C54 TiGe$_{2}$, -1.5% strain applied along the [001] axis by HSE03 => frequency of the lowest Γ-point optical mode (negative values denote imaginary frequencies) 93.03 1/cm
PtPd2 [P-3m1], +1% biaxial strain in the (0001) plane by DFT-PBEsol => frequency of the lowest Γ-point optical mode (negative values denote imaginary frequencies) 84.40 1/cm
2H-WSe$_{2}$ [P6$_{3}$/mmc, hexagonal], +2.4% [11$\bar{2}$0]/[1$\bar{1}$00] shear strain by HSE06+D3 => frequency of the lowest Γ-point optical mode (negative values denote imaginary frequencies) 20.47 1/cm
Ga1 N1 Zr2 [R$\bar{3}$m, rhombohedral] by DFT-r2SCAN => frequency of the lowest Γ-point optical mode (negative values denote imaginary frequencies) 123.5 1/cm